Calculated properties

Compound & Space group & Theory & Remark & Energy relative to the I-42d order [meV/atom] \\
\hline
CuInS2 & P1 & PBEsol & doubtful: it relaxed to a cell whose proportions differ from the given one's by over 8% & 32.58 \\
CuAlTe2 & Pmn21 & r2SCAN & - & 67.06 \\